Calculated properties

| formula | space group | case | theory | harmonic average of the effective mass of holes over crystal directions [m_0] | mean in-plane stress σ∥ (positive = tensile) [GPa] |
|---|---|---|---|---|---|
| GeSi₂N₄ | Pm, #6 | -1.5% (010) biaxial strain | PBE | 1.138 | -7.437 |